| Formula | System | Functional | Remark | Energy of the transition state less that on the clean surface, both relative to the gas [eV] |
|---|---|---|---|---|
| splitting of adsorbed Rh(acac)(CO)2 into Rh(CH3C(O)CHC(CH2)O)(CO)2* and H* on Rh(211) with a preadsorbed O density of 7.9 per nm² | 1.78 nm² cell, acac: acetylacetonate | rev-vdW-DF2 | this method missed its lab check on clean surfaces' barriers; the layer rearranges into a higher form than its reference, and a lower one may exist; it binds differently on the clean surface | 3.01 |
| the reaction Ru(Me-amd)2(CO)2* → Ru(CH3NC(CH3)NCH2)(Me-amd)(CO)2* + H* on Ru(0001) precovered with 5.7 NH per nm² | 1.59 nm² cell, Me-amd: N,N'-dimethylacetamidinate | optB88-vdW//rev-vdW-DF2 | the same calculation in rev-vdW-DF2 missed its lab check on clean surfaces' barriers; the clean surface was searched harder than the layer | 1.37 |
| the reaction Mo(PhMe)2* → Mo(cyclo[C(CH2)CHCHCHCHCH])(PhMe)* + H* on Mo(110) precovered with 9.1 O per nm² | 1.75 nm² cell | r²SCAN+rVV10//rev-vdW-DF2 | the same calculation in rev-vdW-DF2 missed its lab check on clean surfaces' barriers; the barrier may be too high, as the path starts above the reactants' lowest state; the layer rearranges into a higher form than its reference, and a lower one may exist; it binds differently on the clean surface; the clean surface's cell may differ in width | 1.27 |